[LDA] MgTiZn2 (Fm-3m), (110) surface, 11.1 Å film: work function φ = 4.5 eV
[r²SCAN] BaMg, (101) film, about 12 Å thick, with Sr for the outermost Ba: work function φ = 2.7 eV